At the DFT (PBEsol) level, BaSnP2O8 in C2/m (+2.4% uniaxial strain along [001]) shows an electron band mass of 0.65 mₑ.